Computed values

Formula	Space group	Case	Theory	Remark	Result
(10-10) PdPtGe surface	P6_3mc, No. 186	14.2 Å film	HSE	doubtful: it includes the strain energy of another functional's geometry	γ_surf 1.75 J/m^2
delafossite PdCoO2	-	calcium incorporated on the palladium sublattice, 1 in 7	LDA+U	-	mean density of states in a window of roughly ±0.4 eV centred on E_F 0.193 states/eV per atom
Hf3S2Se2Te2	C2, No. 5	2D form, 1 layer	HSE12s	-	calculated band gap E_g 1.00 eV
(010) Rb2WF4Cl2 surface	C2/m, No. 12	6.2 Å film	GGA-PBEsol	-	calculated band gap E_g 0.00 eV
Pt7Cu	Fm-3m	Mg substituting for Pt (next to 2 Cu and 10 Pt), 1 in 28	r²SCAN	-	a-axis lattice constant 7.806 Å; ⟨d_NN⟩ (dopant site, 12-fold coordination) 2.742 Å; relative change in mean atomic volume 0.001 %
ZrZn3	P6_3/mmc, No. 194	-	EV93	-	mean density of states in a window of roughly ±0.4 eV centred on E_F 0.396 states/eV per atom
full-Heusler MnCo2Al	-	lead incorporated on the manganese sublattice, 25% Pb	HSE	-	mean density of states in a window of roughly ±0.4 eV centred on E_F 0.475 states/eV per atom; spin polarization near E_F -48.08 %; net magnetic moment of the simulation cell (spin only) 24.09 μ_B; maximum local spin moment 3.946 μ_B
CsRb4I5	R-3m	Ba substituting for Rb (site 2 of 2), 1 in 12	HSE	-	substitution energy 0.93 eV